Calculated properties

harmonic transition-state theory on optB88-vdW//rev-vdW-DF2 run on the reaction CH3CHO* + O* → CH2CHO* + OH* on Mo(110) (remark: the same calculation in rev-vdW-DF2 missed its lab check on barriers) finished: common logarithm of the rate constant of the forward reaction in s⁻¹ per site, at 200 °C and unit coverages = -1.9, common logarithm of the rate constant of the forward reaction in s⁻¹ per site, at 300 °C and unit coverages = 0.6, common logarithm of the rate constant of the forward reaction in s⁻¹ per site, at 400 °C and unit coverages = 2.3, lg(k_rev/s⁻¹) at 300 °C, site-normalised, unit coverages = 6.6
harmonic transition-state theory on optB88-vdW//rev-vdW-DF2 run on surface reaction cyclo[C(CHC)CH(O)CCHCHCH](ads) → cyclo[C(CHC)CCHCHCCH(O)](ads) + H(ads) on Ru(101̄5) (remark: the same calculation in rev-vdW-DF2 missed its lab check on barriers) finished: log10 k_fwd (s⁻¹) at 200 °C = 6.0, log10 k_fwd (s⁻¹) at 300 °C = 7.2, log10 k_fwd (s⁻¹) at 400 °C = 8.1, lg(k_rev/s⁻¹) at 300 °C, site-normalised, unit coverages = 7.3